DFT results

RPBE on rescaled r²SCAN cells run on amorphous W2N, nonmagnetic calculation (remark: not checked against measurements; a learned potential made the glass) finished: density (ρ) = 15.61 g cm⁻³
r²SCAN+rVV10 run on polar o-HfO2 with 6.25% of the cations replaced by Ba and 3.12% of the O sites left vacant as compensation, (001) film, +2% epitaxial strain, one Hf30Ba2O62 SQS supercell finished: density ρ = 9.891 g cm⁻³, effective polar phonon frequency = 271 cm^-1
r²SCAN+rVV10 run on polar o-HfO2 with 12.5% of the cations replaced by Sc and 3.12% of the O sites left vacant as compensation, zero stress, one Hf28Sc4O62 special quasirandom structure (SQS) finished: density ρ = 9.678 g cm⁻³, effective polar phonon frequency = 306 cm^-1
r²SCAN+rVV10 run on Al-doped m-ZrO2 (P21/c), 6.25 cat% Al, with 1.56% compensating O vacancies, ε_xx = ε_yy = +2% referred to the polar phase's (001) plane, this phase's own lowest-energy orientation, one SQS realization, Zr30Al2O63 finished: density ρ = 5.639 g cm⁻³, effective polar phonon frequency = 349 cm^-1
r²SCAN+rVV10 run on Y-substituted wurtzite AlN (8.33% cation-site substitution), (0001) film, +1% epitaxial strain, one Al44Y4N48 SQS supercell finished: density ρ = 3.472 g cm⁻³, effective polar phonon frequency (⊥ c) = 622 cm^-1, effective polar phonon frequency parallel to c = 555 cm^-1
r²SCAN+rVV10 run on La-substituted wurtzite Al0.75Sc0.25N (16.7% cation-site substitution), (0001) film, -1% epitaxial strain, one Al28Sc12La8N48 SQS supercell finished: density ρ = 4.215 g cm⁻³, effective polar phonon frequency (⊥ c) = 489 cm^-1, effective polar phonon frequency parallel to c = 428 cm^-1
r²SCAN+rVV10 run on wurtzite ZnO with gallium substituted on 4.17% of cation sites and a compensating cation-vacancy concentration of 2.08% of cation sites, zero stress, one Zn45Ga2O48 special quasirandom structure (SQS) finished: density ρ = 5.697 g cm⁻³, effective polar phonon frequency (⊥ c) = 400 cm^-1, effective polar phonon frequency parallel to c = 357 cm^-1
PBEsol run on Ir (Fm-3m, No. 225), randomly placed interstitial O atoms, defect-to-lattice-site ratio 12.0:100 finished: density ρ = 21.0 g cm⁻³, (V − V_perfect)/V_perfect at equal number of lattice sites (uncertainty ≥ 0.5 pp) = 9.1 %